Computed values

At the GGA-PBEsol level, substitutional Pt on the Nb site at the 1/2⟨111⟩ screw dislocation in cubic Nb (Im-3m, no. 229) (b = 1/2⟨111⟩, line direction ⟨111⟩, defect spacing of 8.5 Å along the line) shows a dNN(Pt) in the bulk of 2.82 Å and a Löwdin partial charge of Pt in bulk material of 0.39 e.

According to r²SCAN, platinum interstitial in amorphous Si3N4 (charge state +1, averaged over the lowest-energy site in each cell) (remark: this method missed its lab check; a learned potential made the glass; the guest binds to a flaw of the glass in some cells) has a nearest-neighbor distance of Pt of 2.05 Å.